ωB97X-D3(BJ) predicts that the transition state for conversion of BBr2F and HF into BBrF2 and HBr by homogeneous vapor-phase protonolysis (reaction path with spin multiplicity 1) has a length of the B-Br bond being cleaved of 2.19 Å, a MBO of the breaking B–Br bond of 0.79, a length of the H-F bond being cleaved of 1.16 Å, a MBO of the breaking H–F bond of 0.43, a d(B–F) of the forming bond of 1.54 Å and a Mayer bond order of the forming B-F bond of 0.72.

ωB97X-D3(BJ) gives the gas-phase protolysis BBr3 + CH3SH → BBr2SCH3 + HBr a R_B–Br (reacting bond in reactant 1) of 1.89 Å, a MBO(B–Br) for the reacting bond in the first reactant of 1.38, a B Hirshfeld charge (first reactant) of 0.09 e, a separation between the H and S atoms of the second reactant's reacting bond of 1.34 Å and a Mayer bond order in reactant 2 of the H–S bond involved in the reaction of 0.98.